Simulation summary

Bi2Sb2As3Br3 in Cm, atomically thin sheet, 2 layers / PBE+D3(BJ) / cleavage energy: 0.31 J/m²